Calculated properties

| formula | space group | case | lab value | theory | remark | result |
|---|---|---|---|---|---|---|
| perovskite TiYO3 | - | - | ordered moment 0.77 μB (powder, for Ti, low temperature, neutron diffraction) | DFT-PBEsol | doubtful: differences from other cells or methods may come from unequal k-meshes, smearings or other settings | largest atomic spin magnetic moment 0.660 μ_B |
| Zr4NbNi5Sn5 | R3m | Al substituting for Sn (site 5 of 5), 1 in 15 | - | DFT-HSE06 | - | substitutional energy 0.27 eV |
| LiHAlPO5 | P-1 | Sn substitutional on P, 1 in 4 | - | DFT-HSE06 | - | substitutional energy 7.36 eV |
| HgZn3S3Se | R3m | - | - | DFT-r2SCAN | - | directional harmonic mean hole mass ⟨1/mh*⟩⁻¹ 0.390 m_e |
| MnB2GeO6 | R-3 | Si substitutional on B, 1 in 8 | - | DFT-HSE06 | doubtful | theoretical largest energy gap near the Fermi level 1.942 eV |
| ilmenite-type ZnSnO3 | R-3 | (10-11) surface, 4.4 Å film | - | DFT-HSE06 | - | nearest-neighbor distance averaged over all atoms 1.924 Å; distance between the top and bottom atomic planes of the slab 4.373 Å; smallest interatomic separation 1.875 Å |
| ordered In0.5Ga0.5As | P-4m2 | (100) facet, 6.2 Å film | - | DFT-PBEsol | - | electron affinity χ 4.72 eV |
| ordered In0.2Al0.8As0.6Sb0.4 | Imm2 | (010) facet, 8.4 Å film | - | MS-B86bl | - | electron affinity χ 3.97 eV |
| AgBSe2 | P1 | - | - | DFT-PBEsol | - | cell parameter a 4.446 Å; lattice constant b 7.270 Å; unit-cell parameter c 7.273 Å |
| ScY4La4 | I4/mmm | (101) facet, 9.1 Å film | - | PBEsol+SOC | - | electron work function 3.05 eV |
| Nb2Ta5 | I4/mmm | - | - | DFT-PBEsol | without LO-TO splitting | highest phonon wavenumber at q = 0 (without LO–TO splitting) 205 cm^-1 |
| Ti5AlPb2 | I4/mcm | (101) surface, 4.6 Å film | - | HISS | - | theoretical Eg 0.00 eV |
| Ga3NiPt4Y2 | C222 | Al substitutional on Ga (8-fold site), 1 in 9 | - | DFT-HSE06 | - | near-Fermi-level density of states (DOS, window half-width ≈ 0.4 eV) 0.390 states/eV per atom |
| Rh3Mn2Ge | P-3m1 | (11-20) facet, 8.5 Å film | - | DFT-HSE06 | - | near-Fermi-level density of states (DOS, window half-width ≈ 0.2 eV) 0.270 states/eV per atom; spin polarisation near the Fermi level -9.25 %; largest atomic spin magnetic moment 4.394 μ_B |
| SnGe3S2Se2 | R3m | (11-20) surface, 3.9 Å film | - | PET-OMat-S (machine-learned potential) | - | surface energy σ 0.15 J/m2 |
| CuMgP | P6_3mc | (10-10) facet, 6.8 Å film | - | DFT-PBEsol | - | surface energy σ 1.34 J/m2 |
| MoVP2 | P-3m1 | neutral vanadium vacancy defect, 36-atom cell | - | DFT-r2SCAN | - | near-Fermi-level density of states (DOS, window half-width ≈ 0.4 eV) 0.464 states/eV per atom |
| TlPbI3 (thallium lead iodide) | Cmcm | - | band gap 2.3 eV | DFT-PBEsol | - | theoretical largest energy gap near the Fermi level 1.965 eV; theoretical energy of the lowest unoccupied state relative to the highest occupied state 1.965 eV |
| antifluorite Rb2O | Fm-3m | (110) surface, 19.0 Å film | - | DFT-HSE06 | - | electron affinity χ 0.96 eV |
| ordered Ta2W0.5Mo0.5 | - | (110)-oriented film, about 9 Å thick, with Ti for the outermost W | - | DFT-r2SCAN | - | near-Fermi-level density of states (DOS, window half-width ≈ 0.2 eV) 1.078 states/eV per atom |
| RhMnTiHf | P4mm | - | - | PET-OMat-S (machine-learned potential) | - | ΔHf -0.59 eV atom⁻¹ |
| Pt3TeS3Se2 | P3m1 | neutral Te vacancy, 36-atom cell | - | r2SCAN+D3(BJ) | - | average outward movement of the atoms coordinating the defect site -0.008 Å; maximum host-atom displacement Δr_max 0.115 Å |
| BaPt2Zn2 | I4/mmm | (100) surface, 6.5 Å film | - | AM05 | doubtful | near-Fermi-level density of states (DOS, window half-width ≈ 0.2 eV) 0.323 states/eV per atom |
| In2La3 | Immm | (010) facet, 7.4 Å film | - | DFT-r2SCAN | - | near-Fermi-level density of states (DOS, window half-width ≈ 0.2 eV) 1.071 states/eV per atom |